| Compound | Symmetry | System | Theory | Remark | Substitution energy [eV] |
|---|---|---|---|---|---|
| monoclinic K2CaHfSe4 | P2/m | Sb(Ca), 1 of 4 replaced | DFT (r2SCAN) | - | 4.70 |
| Ti2Pt3S5Se5 | P1 | Bi substituting for Ti (next to 3 S and 3 Se), 1 in 4 | PET-MAD-S 1.6+D3(BJ) (machine-learned potential) | - | 3.82 |
| trigonal SrInAlGe2 | P3m1 | Ga(Al), 1 of 9 replaced | DFT (r2SCAN) | - | 0.21 |
| rhombohedral ordered Sc0.4Ga0.2Al0.4N | R-3m | Sn(Ga), 1 of 4 replaced | DFT (r2SCAN) | - | 2.27 |
| Hf2TiC3 | P-3m1 | Si substituting for C (site 3 of 4), 1 in 24 | PET-MAD-S 1.6 (machine-learned potential) | - | 3.52 |
| trigonal Sc2C | P-3m1 | Ta(Sc), 1 of 18 replaced | DFT (r2SCAN) | - | 0.30 |
| MgAl2O4 spinel | - | Te(Mg), 1 of 8 replaced | PET-MAD-S 1.6 (machine-learned potential) | - | 9.73 |
| Heusler TiPd2Al | Fm-3m | Mo(Ti), 1 of 8 replaced | r²SCAN+D3(BJ)-ATM+SOC | - | 2.41 |
| Ag3In | C2/m | Ga substituting for In, 1 in 8 | MS-B86bl | doubtful: it includes the strain energy of another functional's geometry | 0.19 |
| Sc4SiAsS2 | P2/m | Al substituting for Si, 1 in 4 | TM | doubtful: it includes the strain energy of another functional's geometry | 1.83 |
| orthorhombic ordered Sc0.25In0.5Al0.25N | Amm2 | Zr(Sc), 1 of 4 replaced | MACE-MPA-0 (machine-learned potential) | - | 0.32 |
| M'-LuTaO4 | P2/c | Na(Lu), 1 of 4 replaced | DFT (r2SCAN) | - | 9.78 |
| Pt3AuSb8 | R-3 | Si substituting for Sb (next to 1 Au, 2 Pt and 1 Sb), 1 in 16 | hybrid DFT (HSE06) | doubtful: it includes the strain energy of another functional's geometry | 0.27 |
| rhombohedral Bi3Se4 | R-3m | Ca(Bi) (site 2 of 2), 1 of 12 replaced | SevenNet-l3i5 (machine-learned potential) | doubtful: it includes the strain energy of another functional's geometry | -3.42 |
| tetragonal Mg5PdIn | P4/mmm | Cd(In), 1 of 4 replaced | hybrid DFT (HSE06) | - | 0.29 |
| TiNbMoAl | P4mm | Hg substituting for Al, 1 in 8 | DFT (PBEsol) | - | 0.85 |